## alpha-aluminium oxide (R-3c), zirconium-carbon pair (Zr<sub>Al</sub>–C<sub>Al</sub>), -1 charge state, S = 1/2, symmetry close to C1
DFT-HSE06 results
remark: this charge is never the stable one
N↑ − N↓ summed over all Al atoms: 0.02 electrons
N↑ − N↓ summed over all C atoms: 0.69 electrons
N↑ − N↓ summed over all O atoms: 0.20 electrons
N↑ − N↓ summed over all Zr atoms: 0.08 electrons

## w-aluminium nitride, titanium-hafnium pair (Ti<sub>Al</sub>–Hf<sub>Al</sub>), Q = +1, S = 1/2, point group ~Cs
PBEsol on HSE06 geometries results
N↑ − N↓ summed over all Al atoms: 0.08 electrons
N↑ − N↓ summed over all Hf atoms: 0.07 electrons
N↑ − N↓ summed over all N atoms: 0.15 electrons
N↑ − N↓ summed over all Ti atoms: 0.70 electrons